PBEsol predicts that CSi$_3$ (No. 156) has a volume of 14.5 Å³/atom.